Calculated properties

Formula	Method	Mayer bond order between the formerly bonded C and I atoms in the product	Mayer bond index for the Ir-I bond formed in the product
gas-phase oxidative addition Ir(MeCp) + CH3CH2I → Ir(C2H5)(MeCp)I	ωB97X-D3(BJ)	0.00	0.79